Computed values

GGA-PBEsol gives the band of the symmetric Mo-O stretch of O bonded to Mo and two Ti (mixed with the Mo-O stretch of O bonded to Mo and Ti; one mode per cell) at the reacting site after the step MoO2Cl2 → MoO2Cl* + Cl* on adsorbate-free rutile TiO2(110) (computational cell 1.1 nm² in area) (remark: the product may have lower forms) a mean length of the stretching bonds of 1.906 Å.

RPBE at r2SCAN's lattice gives Zr on Y's site next to interstitial H in cubic Y2O3 in Ia-3 (charge -1, C1 symmetry, local vibrational mode: the highest of 3) a harmonic wavenumber of 1156 cm-1.

optB86b-vdW on r2SCAN geometries gives an Au-on-Al substitution in Ti2AlC in P63/mmc, No. 194 (remark: not checked against measurements) a solution energy (against bulk Au and bulk Al) of 0.30 eV.

LC-ωPBE-D3(BJ)/SMD//B3LYP-D4 predicts that the Si-C hydrolysis step in acidic wet etching of low-k OSG (modeled by the Si(CH3)(OH)2-CH3 cluster) with aqueous H3O⁺ (plus 3 explicit H2O, etchant conc. 1 M, proceeding directly with no adduct on a path other than the lowest found) (remark: this method missed its lab check; probably too high, as the hydronium must stay beside the bond) has a Gibbs energy barrier at 25 °C (largest rise from the reactants or any minimum reached first) of 175.5 kJ/mol.

HSE06 on r2SCAN geometries gives Ge interstitial in a-SiOCN with 11% H (mean over the most stable site of each cell) (remark: not checked against measurements; the glass is a bond-switching model) a transition level above valence band (+2/0) of 1.87 eV.

PBEsol on r2SCAN geometries predicts that Be_Ti in a-TiN (mean value over the sites sampled) (remark: not checked against measurements; a learned potential made the glass) has a substitution energy (against bulk Be and bulk Ti) of 1.91 eV.

PBEsol ΔSCF on r2SCAN+rVV10 geometries gives an Al atom (in C6H19AlN3; bonded to 3 N, and to O of the surface) of reacted Al(NMe2)3 (turned into C6H19AlN3 (with H from the slab, on O)) on (OH + H)/Si(100)-(2×1) (one pair per dimer, all OH on one side of the row) (adsorption density 0.85 nm⁻²) (remark: its lab check passed, but had no case like this; the surface is metastable, as it has a lower form; its calibration, in a metal, may not carry over; other products may be lower) a core-level Al 2p3/2 binding energy (from the vacuum level of the adsorbate-free surface, calibrated to one measured line) of 77.83 eV.

TASK predicts that near-interface In_Al in an a-Al2O3/a-InGa3Zn2O8 stack (layer: amorphous Al2O3, distance from interface 2: 2.3 Å, bonded atoms: 4 O) (remark: one site in one model; a metastable level in HSE06; the glass itself may hold the carrier; involves a charge at which the stack's own anions bond to each other; the same calculation in HSE06 missed its lab check) has a transition level above valence band of amorphous InGa3Zn2O8 (+2/+1) of 0.35 eV.

RPBE gives an Ag monomer on Ta(100) (remark: the same calculation in r2SCAN+rVV10 missed its lab check on barriers) a hopping diffusion barrier in the easiest direction of 0.372 eV.

HSE gives the complex formed by a Ge-on-Si substitution and a vacancy on the Si sublattice in α-quartz SiO2 (most stable configuration of each charge state) (remark: depends on the cell's size; the supercell may bias an open shell's anisotropy; not checked against measurements) a change in formation energy at a hydrostatic volume change of -1.5% (charge -1, Fermi level at the valence band top) of -169 meV, a change in formation energy at a hydrostatic volume change of +1.5% (charge -1, Fermi level at the valence band top) of 182 meV, a change in formation energy at -2% biaxial strain in the (001) plane (charge -1, Fermi level at the valence band top) of -406 meV, a change in formation energy at -1% strain under uniaxial stress along [100] in the most favourable orientation (charge -1, Fermi level at the valence band top) of -310 meV and a change in formation energy at +1% strain under uniaxial stress along [100] in the most favourable orientation (charge -1, Fermi level at the valence band top) of -50 meV.

r²SCAN gives an In atom (with a share of the trapped electrons; neighbours O at 2.08, 2.12, 2.17 and 2.59 Å; nearest metal In at 3.03 Å; 1.7 Å from the defect) at an O vacancy (charge 0; the missing O was bonded to 2 In, 1 Ga and 1 Zn; nearest metals In at 1.7 Å, In at 1.9 Å, Zn at 2.6 Å, Ga at 3.2 Å and Ga at 3.3 Å) in In-Ga-Zn oxide (amorphous, 5:1:3 metal atomic ratio) (remark: such values missed their lab check, which had only other elements; a learned potential made the glass) a quadrupole coupling C_Q of ¹¹⁵In of 150 MHz and a field-gradient asymmetry η of 0.20.

r²SCAN gives diffusion of the interstitial H along the coincidence interface of Al-terminated θ-CuAl2(001) with O-terminated α-quartz SiO2(0001) (matched at 3:5 surface cells, rotated by 15°, SiO2 strained by 3.5% and -0.4%) (remark: this method missed its lab check; an idealized interface) a migration barrier (along [010]) of 1.03 eV, a migration barrier (along [-100]) of 1.03 eV, a migration barrier in the easiest direction minus the bulk's of 0.94 eV and a migration barrier in the easiest direction minus the bulk's, plus the segregation energy of 0.20 eV.

rev-vdW-DF2 gives the band of the C-H stretch of CH3 bonded to C (the higher in wavenumber of 2 such; one mode per cell) at the reacting site after the step AlMe2(OiPr) → AlMe(OiPr)* + Me* on adsorbate-free Ru(0001) (computational cell 1.0 nm² in area) (remark: not checked against measurements; the product may have lower forms) an infrared intensity (per cell, field normal to the surface) of 14 km/mol.

transition-state theory with Eckart tunneling on r2SCAN-D4//ωB97X-D3(BJ) (ωB97X-V for some structures) gives the gas-phase ligand exchange Ru(acac)2(CO)2 + Al(CH3)3 → Ru(acac)(CH3)(CO)2 + Al(acac)(CH3)2 (acac: acetylacetonate) (remark: not checked against measurements) a log10 of the rate constant in cm³ molecule⁻¹ s⁻¹ (100 °C, high-pressure limit) of -19.8, a log10 of the rate constant in cm³ molecule⁻¹ s⁻¹ (200 °C, high-pressure limit) of -18.9, a log10 of the rate constant in cm³ molecule⁻¹ s⁻¹ (300 °C, high-pressure limit) of -18.3 and a log10 of the rate constant in cm³ molecule⁻¹ s⁻¹ (400 °C, high-pressure limit) of -17.8.

r²SCAN gives Fe migration by the vacancy mechanism in TiC in Fm-3m (on C's site, paired with a vacancy of C) a Bader charge of Fe (at the transition state) of -0.29 e, a magnetic moment of Fe (at the transition state) of 1.33 μB, a relaxation volume (at the transition state) of 15.3 Å³, a shortest Fe-C distance (at the transition state) of 1.85 Å and a shortest Fe-Ti distance (at the transition state) of 2.11 Å.

RPBE gives Mo substituting for Ni at the (011) twin boundary in MnP-type NiSi (one solute atom per 0.66 nm²) (remark: not checked against measurements) a Rice-Wang change in the work of separation per solute atom (negative if embrittling) (solute at its most stable site on either fracture surface) of -0.03 eV.

ωB97X-D3(BJ) gives the gas-phase abstraction Ir(MeCp)(chd) + O → Ir(cyclo[CH2CHCHCHCHCH])(MeCp) + OH (chd: 1,3-cyclohexadiene) a C-H distance (reacting bond in the first reactant) of 1.11 Å, a C-H Mayer bond order (reacting bond in the first reactant) of 0.93, a Hirshfeld charge on the Ir in the first reactant of 0.15 e and a Hirshfeld charge on the C at the reaction site in the first reactant of -0.08 e.

PBEsol on r2SCAN geometries gives Pt solute in TaN in P-62m, No. 189 (rich limits from the elemental reference phases or the onset of spontaneous vacancy formation, neglecting secondary compound phases) (remark: not checked against measurements; may not be converged with the cell's size; this route is in doubt) an equilibrium activation energy of diffusion as an interstitial, from its most stable site (Ta-rich) of 6.67 eV and an equilibrium activation energy of diffusion as an interstitial, from its most stable site (N-rich) of 9.36 eV.

PBE0-D3(BJ)/SMD//B3LYP-D4 gives the aqueous cleavage of the In-O bond of InCl2(H2O)-OIn(OH)2(H2O) (a cluster model of In2O3) by acid hydrolysis with H3O⁺ (3 further explicit waters, etchant at 1 mol/L, hydrolysis) (remark: this method missed its lab check; the metal has fewer neighbors than in many solids, so may react far more easily than its film; the metal may hold too few waters; ωB97M-V's barriers on metals are below measured ones; forms with a further bridge, which can be much lower, were left out) a Gibbs energy barrier at 25 °C (largest rise from the reactants or any minimum reached first) of 31.4 kJ/mol and a log10 of the Eyring rate per bond in s⁻¹ (25 °C, 1 mol/L of etchant) of 7.3.

r²SCAN predicts that an O atom (bonded to 2 In, 1 Ga and 1 Zn; 3.24 Å from the defect) at an O vacancy (charge 0; the missing O was bonded to 1 In, 1 Ga and 1 Zn; nearest metals Zn at 2.1 Å, In at 2.3 Å, Ga at 2.5 Å, Ga at 2.6 Å and Zn at 3.2 Å) in In-Ga-Zn oxide (amorphous, 3:2:1 metal atomic ratio) (remark: not checked against measurements; a learned potential made the glass; with the core hole its sign may differ) has an initial-state O 1s binding-energy shift (relative to its element's mean in the defect-free film) of 0.08 eV and an initial-state O 1s binding-energy shift (relative to the same atom without the defect) of 0.10 eV.

LAK with a full core hole on r2SCAN geometries predicts that an O atom (neighbours Zn at 1.97 Å (which has 5 O), Zn at 2.02 Å (4 O), Zn at 2.05 Å (4 O), Zn at 2.15 Å (5 O)) in amorphous ternary oxide containing indium and zinc in a mole ratio of 1 to 5 (pristine structure from quench run 3, 1 eV line broadening, absolute energy scale set by the measured peak of ZnO) (remark: such values missed their lab check; a learned potential made the glass) has an onset of the O K-edge absorption (where the cross-section reaches 0.25 Mb) of 531.36 eV, a centroid of the O K-edge absorption (over 528 to 548 eV) of 538.63 eV, a peak energy of the O K-edge absorption (1st of 3 peaks) of 533.0 eV, a peak energy of the O K-edge absorption (2nd of 3 peaks) of 536.8 eV and a peak energy of the O K-edge absorption (3rd of 3 peaks) of 541.4 eV.

PBEsol ΔSCF on r2SCAN+rVV10 geometries predicts that a C atom (in C2H3O2; bonded to 2 O and C) of reacted acetic acid (split into C2H3O2 (on Al) and H (on O)) on pristine α-Al2O3(1-102) (adsorption density 0.82 nm⁻²) (remark: not checked against measurements; other products may be lower; less sure, as electrons probably drifted into a level that the hole pulls down) has a core-level C 1s binding-energy shift (relative to C bonded to 2 O and C in gaseous AcOH) of -0.81 eV.

r2SCAN on HSE06 geometries gives Li on Al's site in wurtzite AlN in P63mc (charge -1, spin 1/2, about C3v symmetry, nucleus: N with 4 Al at 1.89 to 1.91 Å, 2.88 Å from the atom with the most spin, mean of 3 alike) (remark: in a test radical the isotropic part was over 25% off the all-electron value) an isotropic ¹⁴N hyperfine coupling a of 4.36 MHz and an axial ¹⁴N hyperfine coupling b (A∥ = a + 2b) of 2.52 MHz.

HSE gives the complex formed by a Si-on-N antisite defect and a Ti-on-Si substitution in beta-Si3N4 (charge +3, spin 1, on the N site with 3 Si at a mean 1.74 Å, about Cs symmetry) a net spin on all the N atoms of 0.14 electrons, a net spin on all the Si atoms of 0.13 electrons and a net spin on all the Ti atoms of 1.73 electrons.

r²SCAN predicts that an O vacancy next to 2 substitutional N on 2 neighboring O sites, near the interface of amorphous Al2O3 on amorphous InGaZnO4 (distance from interface 1 into the amorphous InGaZnO4: 2.4 Å) (remark: one site in one model; a metastable level in HSE06; the glass itself may hold the carrier; involves a charge at which two N have bonded as N2 or its anion; a nearby site is lower; a lower state of another sort isn't counted; the defect moves or rebonds away from this site; includes a wider rearrangement of the stack; the same calculation in HSE06 missed its lab check) has a transition level above valence band of amorphous InGaZnO4 (+3/+2) of 1.48 eV.

ωB97M-V/SMD//B3LYP-D4 predicts that the reaction in which H2O2 in water oxidizes the silicon–germanium bond of the SiGe model cluster Si(GeH3)(OH)2-GeH3 (6 more waters included explicitly, 1 mol dm⁻³ etchant, oxidation proceeds stepwise) (remark: this method missed its lab check) has a Gibbs energy of the reactant complex relative to the separated reactants (25 °C) of 14.5 kJ/mol, a Gibbs energy of the first transition state relative to the separated reactants (Si-O forms and H transfer, 25 °C) of 70.6 kJ/mol, a Gibbs energy of the intermediate relative to the separated reactants (adduct, 25 °C) of 62.7 kJ/mol, a Gibbs energy of the second transition state relative to the separated reactants (Ge-O forms, Si-Ge breaks, O-O breaks and 2 H transfers, 25 °C) of 81.6 kJ/mol and a Gibbs energy of the product complex relative to the separated reactants (25 °C) of -456.3 kJ/mol.

r²SCAN predicts that P_Ti in a-Ti42Si8N50 (mean value over the sites sampled) (remark: not checked against measurements; a learned potential made the glass; some hops differ from the host atom's; other atoms move most in some hops; sites were chosen for an easy hop of the host's atom) has an activation energy of the vacancy hop relative to Ti's own (barrier difference less binding) of -0.56 eV.

ωB97M-V//ωB97X-D3(BJ) gives the gas-phase oxidative addition RhCl(PF3) + HF → RhHClF(PF3) a Eckart tunneling factor at the highest transition state (100 °C, singlet path) of 2.3, a Eckart tunneling factor at the highest transition state (200 °C, singlet path) of 1.6, a Eckart tunneling factor at the highest transition state (300 °C, singlet path) of 1.4 and a Eckart tunneling factor at the highest transition state (400 °C, singlet path) of 1.3.

rev-vdW-DF2 predicts that the reaction Rh(CH2CHCH2)(CO)2* → Rh(CH2CHCH2)(CO)* + CO* on Rh(211) precovered with 7.5 O per nm² (1.07 nm² cell) (remark: this method missed its lab check on clean surfaces' barriers; the layer rearranges into a higher form than its reference, and a lower one may exist) has an activation barrier from the adsorbed reactant of 0.33 eV and an energy of the transition state relative to the gas-phase reactant of -2.12 eV.

TASK predicts that near-interface W_Ga with added H in a-SiO2/a-InGaZnO4 (model 2) (distance from interface 1 into the amorphous InGaZnO4: 1.8 Å) (remark: one site in one model; shallow levels aren't counted; the passivant doesn't stay bonded at the defect; includes a wider rearrangement of the stack) has a stable charge with the Fermi level at the VBM of amorphous InGaZnO4 of 4 e and a stable charge with the Fermi level at the CBM of amorphous InGaZnO4 of 0.00 e.

GGA-PBEsol predicts that PtAl2 in Fm-3m, No. 225 (CaF2 prototype, tensile axis ∥ [111], constant hydrostatic P = 4 GPa, other σ_ij relaxed, σ = ε = 0 under pressure alone) (remark: past the first instability in r2SCAN) has a true tensile stress (at 15% tensile strain) of 13.5 GPa, a true tensile stress (at 17.5% tensile strain) of 14.7 GPa, a true tensile stress (at 20% tensile strain) of 15.7 GPa, a true tensile stress (at 22.5% tensile strain) of 17.0 GPa, a true tensile stress (at 25% tensile strain) of 18.3 GPa and a true tensile stress (at 27.5% tensile strain) of 19.2 GPa.

RPBE//rev-vdW-DF2 predicts that *CH3N(CH2)CHCH(O)N(CH3)CH3 → *CH3N(CH)CHCH(O)N(CH3)CH3 + *H over Co(0001) has an activation barrier from the adsorbed reactant of 0.45 eV.